Computed values

PBEsol gives Al substituting for Cd (site 2 of 3) in Mg2Cd3Te5 (space group Cm) (1 in 9) a substitution energy of 1.00 eV.

SevenNet-0 (machine-learned potential) gives Al at the Zn position (Al(Zn)) (6-fold site) in SnZn2SiO6 (space group R3, rhombohedral) (on 1 of 8 sublattice sites) a substitution energy of -2.80 eV.

PBEsol predicts that I substituting for Te (site 2 of 2) in Ba2GeSe2Te2 (space group P21/m) (1 in 8) has a substitution energy of -0.59 eV.

rev-vdW-DF2 gives Nb at the Ta position (Nb(Ta)) in TaTiC2 (space group R-3m, rhombohedral) (on 1 of 7 sublattice sites) (remark: doubtful: it includes the strain energy of another functional's geometry) a substitution energy of 0.34 eV.

r2SCAN gives O at the C position (O(C)) in B1 TiC (on 1 of 16 sublattice sites) a substitution energy of -4.46 eV.

PBEsol gives Hg at the Ga position (Hg(Ga)) in ZnGaInO4 (space group R3m, rhombohedral) (on 1 of 4 sublattice sites) a substitution energy of 5.61 eV.

PET-OMAD-S (machine-learned potential) predicts that Ta at the Nb position (Ta(Nb)) in Al2Ru4NbTi (space group R-3m, rhombohedral) (on 1 of 4 sublattice sites) has a substitution energy of -0.27 eV.

PBE predicts that Ta at the Zr position (Ta(Zr)) in Cu4AgZr (space group F-43m, cubic) (on 1 of 4 sublattice sites) (remark: doubtful: it includes the strain energy of another functional's geometry) has a substitution energy of 1.62 eV.